Formula & Symmetry & System & Method & Remark & Result \\
\hline
pyrochlore Ca2Ru2O7 & - & O 1s core electrons, reference: IrO2, in space group 136 & r²SCAN & - & binding energy from the valence band top 528.28 eV; binding energy shift -1.72 eV; initial state part of the shift -2.00 eV; screening part of the shift 0.28 eV \\
K2ZnCl4 & Pna21 & - & r²SCAN & - & refractive indices for light polarised (along a) 1.602; refractive indices for light polarised (along b) 1.574; refractive indices for light polarised (along c) 1.592 \\
AlN & P42/mnm, tetragonal & evaluated at temperature T = 600 K & r²SCAN & - & cubic forces at classical thermal displacements percent of harmonic 18; four phonon percent of heat carrying phonons scattering 5; tunnelling percent of conductivity 0.00 \\
BaAu2SnSeS3 & P1, triclinic & - & r2SCAN and r2SCAN+rVV10 & signs depend on the cell's orientation & Pockels coefficient (r22) 3.62 pm/V; Pockels coefficient (r13) -2.40 pm/V; Pockels coefficient (r11) 2.28 pm/V; Pockels coefficient (r43) -2.03 pm/V; Pockels coefficient (r23) 1.87 pm/V; Pockels coefficient (r32) -1.61 pm/V \\
ScV2O6 & Cm, monoclinic & - & r2SCAN+U and HSE06 & - & static permittivity 78 \\
CaCo2As2 & I4/mmm & - & GGA-PBEsol & - & electron phonon coupling lambda (carriers by spin, minority) 0.24; transport electron phonon coupling (carriers by spin, minority) 0.25 \\
Sr4LaO(BO3)3 & Cm, monoclinic & hole transport & r2SCAN with spin–orbit coupling & - & highest power factor over relaxation time (300 K) 8.2 ×10¹⁰ W/(m K² s); highest power factor over relaxation time (600 K) 7.8 ×10¹⁰ W/(m K² s); highest power factor over relaxation time (900 K) 7.5 ×10¹⁰ W/(m K² s) \\
WMo2S6 & P3m1, trigonal & - & r2SCAN and r2SCAN+rVV10 & - & highest polar longitudinal frequency 473 cm-1 \\